Computed values

| Formula | Symmetry | Case | Method | Remark | Result |
|---|---|---|---|---|---|
| Pt4BC | I4/mmm | - | PET-OMat-S (machine-learned potential) | - | energy of formation 0.47 eV/atom |
| InGaAl4N6 | Cm, #8 | - | revPBE | doubtful | hole mass (harmonic mean over directions) 0.902 m_e |
| zinc-blende HgSe | F-43m | +2.4% biaxial strain in the (111) plane | MACE-MPA-0 (machine-learned potential) | - | lowest optical phonon at the zone centre (negative if imaginary) 92.79 cm⁻¹ |
| WMo3Ru12 | Pmm2, #25 | -1% uniaxial strain along [001] | PET-OMat-S (machine-learned potential) | - | volume 14.2 Å³/atom |